Calculated properties

* monoclinic hafnia (P2₁/c), Co_Hf, spin-polarized, total moment 3 μB at charge state +2 and 2 μB at charge state +1, not the lowest-energy structure but a metastable one at charge state +2: DD-r²SCAN (remark: the same atoms are lower as another defect; the spin is unsure) mass-weighted displacement ΔQ between the charge states (+2/+1) 3.41 amu^½ Å, largest displacement of an atom between the charge states (+2/+1) 0.16 Å